With HSE06, we obtain for Sn incorporated on the As sublattice in cubic BAs (in the q = -1 charge state) a distance from Sn to B (the 4 nearest B) of 2.19 Å and a stretching force constant between Sn and B (the 4 nearest B) of 10.0 eV/Å².